First-principles data

crystal & space group & method & mean atomic volume [Å³ per atom] \\
\hline
PdRh2Te2 & Ibam & r2SCAN & 18.7 \\
Ca2Cu(PO4)2 & C2/m & r2SCAN+U & 12.8 \\
Pu2I3F & C2/m, monoclinic & r2SCAN+rVV10 & 35.1 \\
Mg2Ag8Al & Immm, orthorhombic & r2SCAN & 17.7 \\
Pd6AlSb2 & P-62m, hexagonal & r2SCAN & 16.4 \\
LaAg3 & Pmmn, orthorhombic & r2SCAN & 22.8 \\
USn4Se7 & Cm, monoclinic & r2SCAN+rVV10 & 28.6 \\
PaTaVO6 & P-31c, trigonal & r2SCAN+U & 12.8 \\